DFT results

Within r2SCAN, Ca2ZnAs2 (Ibam) is found to have a formation energy of -1.1 eV per atom.